According to transition-state theory on HSE06-D3(BJ)//r2SCAN+rVV10, MoO2Br2 adsorbed on a full inhibitor layer of bis(dimethylamino)dimethylsilane (bound by SiMe2(NMe2)2 + H* → SiC4H12N* + C2H7N; 1.8 per nm²) on amorphous Al2O3 film surface with an areal OH density of 7.2/nm² (in-plane cell area 1.11 nm², pressure of the gas 10 Pa) (remark: not checked against measurements; one patch of a glass that a learned potential made; the slab has a lower form; with estimated vibrations) has a lg θeq for molecular adsorption at 400 °C, with no reactions considered of -2.5. At the scalar-relativistic r2SCAN level, an isolated As⁰–Sr⁰ atom pair (spin-polarized (unrestricted), lowest state found) shows a mean-square total spin ⟨S²⟩ at a distance of 1.3 Å of 0.75, a mean-square total spin ⟨S²⟩ at a distance of 1.4 Å of 0.75, a mean-square total spin ⟨S²⟩ at a distance of 1.5 Å of 0.75, a mean-square total spin ⟨S²⟩ at a distance of 1.6 Å of 0.75, a mean-square total spin ⟨S²⟩ at a distance of 1.8 Å of 0.75 and a mean-square total spin ⟨S²⟩ at a distance of 2 Å of 0.76. According to PBE0-D3(BJ), the gas-phase reaction ReCp(CO)2(CNMe) → ReCp(CO)(CNMe) + CO (CNMe: methyl isocyanide) has a length of the Re-C bond to the dissociating ligand before dissociation of 1.898 Å, a cumulative Wiberg-Mayer bond order of the leaving ligand to the remaining fragment of 1.20, a relaxed bond force constant k_relaxed for the bond that dissociates of 406 N/m, a Bader charge of the leaving ligand in the reactant of -0.36 e and an electronic dissociation energy to unrelaxed fragments of 348 kJ/mol. According to HSE06 on r2SCAN geometries, an O atom (bonded to 3 Ga; 3.03 Å from the defect) at interstitial H (charge -1; as a hydroxyl; nearest metals Ga at 2.6 Å, Ga at 2.6 Å, Ga at 2.7 Å, Ga at 2.8 Å and Ga at 2.8 Å) in amorphous In-Ga-O with In:Ga = 1:5 (remark: such values missed their lab check; a learned potential made the glass; metals trap two of the electrons, and in HSE06 such forms are almost never as stable as charge +1; includes a lasting rearrangement of the glass; the sign means little, as η is near 1) has an electric quadrupole coupling constant C_Q of the O-17 nucleus of -5.24 MHz. At the rev-vdW-DF2 level, the loss of one F atom from adsorbed BH2F to the W(110) surface, leaving BH2* and F* (remark: not checked against measurements) shows a reaction energy E_rxn, non-interacting separate adsorbates of -0.21 eV. At the BEEF-vdW on rescaled rev-vdW-DF2 geometries level, Mg in place of one Co atom 4.1 Å below the Al/Co-terminated CoAl(110) surface (remark: the same calculation in rev-vdW-DF2 missed its lab check on pure metals) shows an incorporation energy of Mg in place of Co with respect to crystalline Mg and ferromagnetic crystalline Co of 2.39 eV. At the harmonic transition-state theory on r2SCAN+rVV10//rev-vdW-DF2 level, Al(CH3CH(CH2)CH3)I2* → Al(CH3CH(CH2)CH3)I* + I* on the Al-terminated Al3Ta(110) surface (remark: the same calculation in rev-vdW-DF2 missed its lab check on barriers) shows a log10 k_fwd (s⁻¹) at 200 °C of 9.3, a log10 k_fwd (s⁻¹) at 300 °C of 9.9, a log10 k_fwd (s⁻¹) at 400 °C of 10.3, a log10 of the backward rate constant in site⁻¹ s⁻¹ at 300 °C and unit coverages of 11.7 and a log10 of the reaction probability per incident gas molecule at 300 °C of 0.0. At the RPBE on rescaled r2SCAN geometries level, a freestanding (010) thin film (t = 0.73 nm) of TiSi [Pnma] (4-layer slab) (remark: not checked against measurements) shows an energy ΔE above the bulk crystalline phase (T = 0 K) of 0.448 eV atom⁻¹ and an excess energy per unit nominal surface area at 0 K of 1.73 J m-2. According to r2SCAN ΔSCF on r2SCAN+rVV10 geometries, a Cl atom (bonded to Al, and to Zn of the surface) of intact adsorbed AlCl3 on bare amorphous InGaZnO4 (coverage 0.86 per nm²) (remark: not checked against measurements; one small patch, and a learned potential made the glass) has an EB(Cl 2p3/2) − EB(Cl 2p3/2, Cl bonded to Al in AlCl3 gas) of -1.85 eV, an initial-state contribution to the Cl 2p3/2 core-level shift relative to Cl bonded to Al in gas-phase AlCl3 of -0.23 eV and an electronic relaxation part of the chlorine 2p3/2 XPS shift, referenced to Cl attached to Al in AlCl3 vapour of -1.62 eV. At the optB88-vdW//rev-vdW-DF2 level, HI adsorbed on Al-terminated γ-TiAl(110) (remark: the same calculation in rev-vdW-DF2 missed its lab check on binding energies) shows a harmonic Gibbs free energy of adsorption at 10 Pa and 200 °C of 0.71 eV, a harmonic Gibbs free energy of adsorption at 10 Pa and 300 °C of 0.91 eV and a harmonic Gibbs free energy of adsorption at 10 Pa and 400 °C of 1.12 eV. At the HSE06 level, the V_Si-H_i associate in 4H-SiC (4H polytype, charge -2, spin 1/2, on the quasi-cubic site of Si, about C1 symmetry, nucleus: H with 1 C at 1.10 Å, part of the defect, 2.56 Å from the atom with the most spin) shows an eigenvalue of A(¹H) closest to zero of -1.57 MHz, a ¹H principal hyperfine coupling constant (intermediate in magnitude) of -2.82 MHz and a largest-magnitude principal value of the ¹H hyperfine tensor of 10.7 MHz. At the PBEsol + defect scattering theory level, Hf_Si in CoSi2 [Fm-3m] (remark: not checked against measurements) shows a Δρ0/c in the dilute limit of 13.4 μΩ cm per at.%. According to r2SCAN on r2SCAN+rVV10 geometries, a surface Rh atom (bonded to 9 Rh, and to N of the adsorbate; 0.1 Å above the adsorbate-free surface's top heavy atom; one of 2 alike) beside intact adsorbed SiH(NMe2)3 on pristine Rh(111) (1.01 nm⁻² coverage) (remark: partly dissociated, with a bond stretched by over 18%; at best metastable, as a reacted form is lower) has a ground-state partial charge on Rh from Bader analysis of 0.15 e and a final-state partial charge on Rh from Bader analysis, including the charge of the core hole of 0.02 e. According to ωB97M-V//ωB97X-D3(BJ), the gas-phase dissociation NF2Cl → NF2 + Cl (remark: not checked against measurements) has a bond strength (BDE, 0 K) of 1.50 eV. At the r2SCAN+rVV10 level, the band of the umbrella of SiH3 bonded to Si (one mode per cell) at the reacting site after the step SiH4(g) → SiH3* + H* (at the two atoms of one dimer (bare Si and bare Si)) on pristine Si(001)(2×1) (simulation cell of 2.4 nm²) (remark: not checked against measurements; this method's intensities are noisy on Si and Ge, and weak ones by twofold or more; the product may have lower forms) shows an IR intensity per cell with the field normal to the surface of 120 km/mol. According to HSE06-D3(BJ)//r2SCAN+rVV10, the reaction NH3(g) → NH2* + H* (dissociative adsorption; NH2 goes to the Si atom and H to the Ge atom) at the two atoms of one dimer (bare Si and bare Ge) on bare Si(001)-2×1 surface (surface supercell of 2.36 nm²) (remark: r2SCAN+rVV10 missed its lab check on barriers) has an activation energy from the adsorbed state of 1.35 eV, a saddle-point energy relative to the separated reactants of -0.33 eV and a barrier for the reverse reaction of 1.53 eV. At the TASK on r2SCAN geometries level, GaN in the P63mc structure containing 6.1×10²⁰ zinc impurities per cubic centimeter on 1.39% of the gallium lattice positions (neutral dopants arranged periodically, fixed undoped r2SCAN cell, without spin-orbit interaction) (remark: not checked against measurements; the mass is rough, as the band is strongly mixed) shows a zone-folding-corrected Fermi velocity ratio vF(doped)/vF(undoped band) of 0.86. At the transition-state theory on CCSD(T)//PBE0-D3(BJ) level, the gas-phase reaction Se(NEtMe)2 → SeH(NEtMe) + MeN=CHMe (remark: not checked against measurements) shows a log10 of the HPL rate constant k∞ in s⁻¹ at 200 °C of -6.7, a log10 of the HPL rate constant k∞ in s⁻¹ at 300 °C of -3.1 and a log10 of the HPL rate constant k∞ in s⁻¹ at 400 °C of -0.6. At the DD-RSH-CAM level, As_Se in 2H-WSe2 [P6_3/mmc] (remark: may be too deep; this method missed its lab check) shows a (0/-) charge transition level above the VBM of 0.19 eV and a (0/-) charge transition level below the CBM of 1.32 eV. According to HSE06 on r2SCAN geometries, a Zn atom (bonded to 3 O and 1 H; to 4 O without the defect; 1.84 Å from the defect) (the lower in coupling of 2 such) at an O vacancy holding one H (charge +1; as H on metal; the missing O was bonded to 1 Ga and 3 Zn; nearest metals Zn at 1.7 Å, Zn at 1.9 Å, Zn at 2.2 Å, Ga at 2.9 Å and Zn at 2.9 Å) in non-crystalline In–Ga–Zn oxide with [In]:[Ga]:[Zn] = 1:3:6 (remark: such values missed their lab check; a learned potential made the glass) has a nuclear quadrupole coupling constant C_Q of ⁶⁷Zn of -21.8 MHz. According to r2SCAN+rVV10, a shorted metal-ferroelectric-metal structure of Pca2_1 Hf0.5Zr0.5O2(001) with Mo(110) as top and bottom electrodes (8 cation planes thick, ordered alloy, bcc Mo strained to fit the film, abrupt single-domain model, polarization counted from cubic fluorite, with 1 O added for each outermost cation at its top interface, polarized away from the top interface, planes counted from the interface that the polarization points away from) (remark: not checked against measurements) has an avg. cation Bader charge, cation plane no. 1 of 2.65 e, an avg. cation Bader charge, cation plane no. 2 of 2.67 e, an avg. cation Bader charge, cation plane no. 3 of 2.67 e, an avg. cation Bader charge, cation plane no. 4 of 2.67 e, an avg. cation Bader charge, cation plane no. 5 of 2.67 e and an avg. cation Bader charge, cation plane no. 6 of 2.67 e. At the r2SCAN-D4//PBE0-D3(BJ) level, the gas-phase reaction WOCl4(NHMe2) → WOCl4 + HNMe2 (remark: this method missed its lab check) shows a BDE_298 of 93.8 kJ/mol. According to r²SCAN, In-site Si in the core of the 90° In-core Shockley partial in InP [F-43m] (Burgers vector 1/6⟨112⟩, line along ⟨110⟩, glide plane (111), core structure: glide set, with the double-period reconstruction, one defect per 16.7 Å of line) has a d_min(Si–X) in bulk, X = any neighboring atom, charge state +1 of 2.31 Å and a q_Löwdin(Si), bulk, defect charge +1 of 0.48 e. According to ωB97X-D3(BJ), gaseous AlFI2⁺ (doublet, cation of: fluorodiiodoaluminium) has a q_Hirshfeld(Al) of 0.69 e, a q_Hirshfeld(F) of -0.24 e, a Hirshfeld charge q(I) per atom of 0.27 e, a Hirshfeld spin population on the Al atom of 0.01, a Hirshfeld spin population on the F atom of 0.00 and a spin population (Hirshfeld) of each iodine atom of 0.50. According to r²SCAN, a Zn atom (bonded to 4 O; 3.75 Å from the defect) at interstitial H (charge +1; as a hydroxyl; nearest metals Zn at 2.5 Å, Zn at 2.6 Å, In at 2.6 Å, In at 2.6 Å and In at 2.8 Å) in non-crystalline In–Ga–Zn oxide with [In]:[Ga]:[Zn] = 5:1:6 (remark: such values missed their lab check; a learned potential made the glass) has a nuclear quadrupole coupling constant C_Q of ⁶⁷Zn of 13.5 MHz and an electric-field-gradient (EFG) asymmetry η of 0.30. At the transition-state theory on HSE06-D3(BJ)//r2SCAN+rVV10 level, the reaction AsH3(g) → AsH2* + H* (dissociative adsorption) at the two atoms of one dimer (bare Si and bare Si) on clean Si(001)-(2×1) with a single subsurface P dopant atom just under the site (surface supercell of 2.36 nm²) (remark: r2SCAN+rVV10 missed its lab check on barriers; a lower path may exist; its electronic state is in doubt; the adsorbed state is at another site) shows a log10 of the surface reaction rate constant in s⁻¹, starting from the adsorbed state, at 400 °C of 8.3, a log10 of the surface reaction rate constant in s⁻¹, starting from the adsorbed state, at 600 °C of 9.2, a log10 of the surface reaction rate constant in s⁻¹, starting from the adsorbed state, at 800 °C of 9.8 and a log10 of the surface reaction rate constant in s⁻¹, starting from the adsorbed state, at 1000 °C of 10.2. According to HSE06 (partly with r2SCAN force constants) + T-matrix and Boltzmann transport, Li on Ga's site in zinc-blende GaAs [F-43m] (charge -2, no free-carrier scattering, 1e20 defects/cm³) (remark: the same calculation in r2SCAN missed its lab check on dopants that give free carriers; the defect's scattering is probably a little low; the change in the bonds probably reaches beyond the atoms calculated; from a small supercell, whose images affect the defect strongly) has a lattice thermal conductivity at 300 K with defect scattering from force-constant changes only of 25.0 W/(m K). According to rev-vdW-DF2, stepped Mo(321) with one Mo atom at a depth of 0.7 Å replaced by Si has a Si z-coordinate relative to the top atoms of the clean slab (positive towards vacuum) of -0.70 Å, a distance of Si from the ideal lattice position of 0.07 Å, a shortest d(Si–Mo) of 2.64 Å, a QTAIM charge of Si of -0.43 e and a maximum atomic displacement d_max in the host of 0.10 Å. According to HSE06 ΔSCF on r2SCAN+rVV10 geometries, a surface Zr atom (bonded to 6 O, and to O of the adsorbate; 1.8 Å below the adsorbate-free surface's top heavy atom) beside reacted H2O2 (split into HO2 (on Zr) and H (on O)) on hydroxylated (-111) surface of monoclinic ZrO2 with 4.5 bridging OH groups per nm² (0.75 nm⁻² coverage) (remark: its lab check passed, but had no case like this; other products may be lower; less sure for a transition metal in a compound) has a Zr 3d5/2 binding energy shift relative to the substrate peak of 0.01 eV. At the PBEsol level, hexagonal Cu3P (r2SCAN lattice parameters and atomic positions) shows an areal ballistic conductance for transport normal to the (0001) plane of 0.116 ×10¹⁵ S/m², an areal ballistic conductance for transport normal to the (10-10) plane of 0.134 ×10¹⁵ S/m², an areal ballistic conductance for transport normal to the (11-20) plane of 0.135 ×10¹⁵ S/m² and an areal ballistic conductance for transport normal to the (10-11) plane of 0.130 ×10¹⁵ S/m². According to r2SCAN+rVV10, the reaction MoO2Cl* + H2 → MoHOCl(OH)* on TiN(111), with a full layer of O in the places of the next N, and H on one O in three, carrying the product of O-H* + MoO2Cl2 → O-MoO2Cl* + HCl (0.93 nm² cell) (remark: the reference surface relaxed to a lower form; the surface rearranged as it relaxed) has a dTS(H–O) of the bond formed in the reaction of 1.30 Å, a dTS(Mo–H) of the bond formed in the reaction of 1.89 Å, a transition-state distance of the cleaved H-H bond of 0.98 Å, a lower limit on the imaginary-mode wavenumber at the TS of 1286 cm^-1 and a zero-point energy difference between the transition state and the separated reactants of 0.09 eV. At the transition-state theory on r2SCAN+rVV10 (no better than guessing on published processes) level, the initial uptake of Mo(CO)6 after the inhibitor HCOOH (100 Pa; a layer with a one-molecule gap in each cell wherever it stays) on pristine Mo(110) compared with an amorphous Si3N4 surface carrying 4.3 NH2 and 4.3 NH groups per nm² (under 10 Pa of precursor) (remark: this method missed its lab check on sticking probabilities; first steps on ideal surfaces, not a film's selectivity; one patch of a glass that a learned potential made; the slab has a lower form; this approach missed its lab check on selectivity) shows a decadic logarithm of the uptake rate ratio r(Mo(110))/r(Si3N4) at 150 °C of -2.9 and a decadic logarithm of the uptake rate ratio r(Mo(110))/r(Si3N4) at 250 °C of -2.9.